Task: estimate the r2SCAN result for RuPd3Ge4 (Pm).
Answer: minimum first-shell distance around Ru 2.439 Å and longest Ru–X distance (X = first-shell neighbor) 2.600 Å

Q: What does r2SCAN give for Sb<sub>2</sub>RuFeO<sub>6</sub> (Cm)?
A: The minimum first-shell distance around Ru is 2.022 Å and the longest Ru–X distance (X = first-shell neighbor) is 2.094 Å.

Q: What does r2SCAN give for Ta₄MoRuC₂N₄ (Cm, #8)?
A: The minimum first-shell distance around Ru is 2.037 Å and the longest Ru–X distance (X = first-shell neighbor) is 2.538 Å.